DFT results

According to DFT-HSE06, a Si vacancy near the interface of nitrided SiO2 on the polar faces of 4H-SiC (3.2 Å into the 4H-SiC from interface 1, the Si face, (0001), of 4H-SiC against nitrided SiO2, at a site bonded to 4 C) (remark: one site in one model; one charge is only metastable; this method missed its lab check) has an E_vert(-3 → -4) − E_V in 4H-SiC of 3.63 eV, an E_relax after vertical transition (-3 → -4) of 0.39 eV, an E_vert(-4 → -3) − E_V in 4H-SiC of 2.89 eV, an E_relax after vertical transition (-4 → -3) of 0.35 eV and a mass-weighted atomic displacement on charge capture or emission, ΔQ (-3/-4) of 0.9 amu^½ Å.